Calculated properties

## amorphous InGaZnO4 with a low mass density of 5.24 g cm⁻³, Ga atom (bonded to 4 O at 1.82 to 1.89 Å) (the 2nd highest in coupling of 3 such), melt-quench model no. 7, without defects
LAK on r²SCAN geometries results
remark: such values missed their lab check; a learned potential made the glass
⁷¹Ga quadrupole coupling C_Q (eQV_zz/h): 19.2 MHz

## atomic I adsorbed on Al/Sc-terminated Al3Sc(111) precovered with 13.8 Al per nm², lateral cell area: 1.16 nm²
optB88-vdW//rev-vdW-DF2 results
remark: the same calculation in rev-vdW-DF2 missed its lab check on clean surfaces
binding energy to the surface (negative if bound): -2.70 eV
adsorption energy relative to that on the clean surface (positive = destabilized): 0.36 eV

## sinoite (disilicon dinitride oxide), boron–nitrogen defect pair (B_Si–N_O), charge +2, atom: Si with 3 N at 1.65 Å, 2.1 Å from the defect
r²SCAN ΔSCF results
remark: such values missed their lab check; the ground state's spin is unsure; the frozen core may make Si's shifts 10 to 20% too large
Si 2p core-level shift relative to the perfect crystal: 1.64 eV
initial-state Si 2p binding-energy shift with respect to the pristine crystal: 1.90 eV
final-state term of the Si 2p CLS (referenced to the defect-free bulk): -0.26 eV

## gaseous GaMe2(StBu), name: (tert-butanethiolato)dimethylgallium
ωB97X-D3(BJ) results
Hirshfeld charge q(Ga): 0.46 e
Hirshfeld charge q(CH3) of each methyl ligand: -0.15 e
Hirshfeld charge on the tert-butanethiolato ligand: -0.16 e

## hydroxylated monoclinic HfO2(-111) with 2.3 terminal and 2.3 bridging OH/nm², reaction O-Hf(NEtMe)3* → O-HfH(NEtMe)2* + MeN=CHMe (β-hydride elimination; following O-H* + Hf(NEtMe)4 → O-Hf(NEtMe)3* + HNEtMe; the grafted Hf is bonded to two O of the surface), lateral cell area of 1.31 nm²
transition-state theory on RPBE//r²SCAN+rVV10 results
remark: not checked against measurements; the products lie above the transition state
log10 of the rate coefficient for crossing the barrier, in s⁻¹, at 100 °C: -13.4
log10 of the rate coefficient for crossing the barrier, in s⁻¹, at 200 °C: -7.8
log10 of the rate coefficient for crossing the barrier, in s⁻¹, at 300 °C: -4.1
log10 of the rate coefficient for crossing the barrier, in s⁻¹, at 400 °C: -1.5

## Sn-doped CaTiO3 perovskite (3 Sn replacing Ti per 8 f.u.), constant-strain, single-domain values at 0 K for one stress-free quasirandom P1 structure, pseudocubic axes ordered a ≤ b ≤ c
r²SCAN+rVV10 with PBEsol's Born charges and ε∞ results
remark: this method missed its lab check; seems to include a switch that may be irreversible; the cell is polar, so this may be a frozen ferroelectric's response; r2SCAN+rVV10 overestimates undoped CaTiO3's permittivity
differential permittivity along b averaged over fields from −1 to +1 MV/cm: 127
electric-field-induced polarisation at 1 MV/cm along the stiffer of +b and −b: 7.57 μC cm⁻²
charged energy density for a b-axis field of 1 MV/cm with the dielectrically stiffer polarity: 2.88 J/cm³
induced dipole moment per unit volume at 1 MV/cm along the dielectrically softer sense of b: 14.69 μC cm⁻²
stored energy density U under an electric field of 1 MV/cm in the more polarizable sense along b: 4.20 J/cm³

## clean iridium (111) surface, reaction SiMe3* → SiMe2* + Me* (further dissociation; following SiMe3(NMe2) → SiMe3* + NMe2*; the grafted Si is bonded to one Ir of the surface), lateral cell area of 1.02 nm²
r²SCAN+rVV10 results
remark: not checked against measurements
activation barrier from the start of the path: 0.34 eV
barrier for the reverse reaction: 0.33 eV

## fluorinated MgO(111), with 13.1 bridging F per nm², adsorbed atomic O, 1.09 nm⁻² coverage
r²SCAN on r²SCAN+rVV10 geometries results
remark: a bond of the surface opens
adsorbate-induced VL shift vs. the surface before adsorption: 0.00 eV

## H-covered Si(001)-2×1, strained by −3.0% in its plane, reaction SiH4(g) + H* → SiH3* + H2(g) (exchange with a surface group; the molecule's Si atom gives one of its own H atoms to the leaving group, and takes the surface's) at a surface Si atom, lateral cell area of 2.22 nm²
HSE06-D3(BJ)//r²SCAN+rVV10 results
remark: not checked against measurements
activation energy from the adsorbed state: 2.38 eV
transition-state energy relative to the separated reactants: 2.17 eV
reverse reaction barrier relative to the adsorbed product state: 2.51 eV
overall activation energy, largest rise from any state to a later one, with desorption included: 2.38 eV

## clean (0001) surface of ruthenium, tetrakis(dimethylamido)hafnium adsorbed on a full inhibitor layer of HCOOH (bound by HCOOH → CHO2* + ½ H2; 7.6 per nm²), less one molecule per cell,, slab cell with a surface area of 1.57 nm²
transition-state theory on optB88-vdW//r²SCAN+rVV10 results
remark: not checked against measurements; with estimated vibrations
Arrhenius activation energy of molecular desorption at 250 °C: 0.98 eV
log10 of the rate constant for non-dissociative desorption in s⁻¹ at 150 °C: 7.4
log10 of the rate constant for non-dissociative desorption in s⁻¹ at 250 °C: 9.7
log10 of the rate constant for non-dissociative desorption in s⁻¹ at 350 °C: 11.2

## the gas-phase ligand exchange MoBr4 + AlCl3 → MoBr3Cl + AlBrCl2
collision-limit rate theory on ωB97M-V//ωB97X-D3(BJ) results
remark: not checked against measurements; no saddle was found, and the real rate may be far lower
log10 of an upper limit on the reaction probability per collision at 100 °C in the high-pressure limit: -0.2
log10 of an upper limit on the reaction probability per collision at 200 °C in the high-pressure limit: -0.1
log10 of an upper limit on the reaction probability per collision at 300 °C in the high-pressure limit: -0.1
log10 of an upper limit on the reaction probability per collision at 400 °C in the high-pressure limit: -0.1

## GaBr3 on the bare copper (111) surface, molecular adsorption, coverage 1.14 nm⁻²
r²SCAN+rVV10 results
remark: this method missed its lab check; counts from the monomer, though the vapour can be largely dimers; at best metastable, as a reacted form is lower in r2SCAN+rVV10
ΔE_ads (negative means binding): -2.30 eV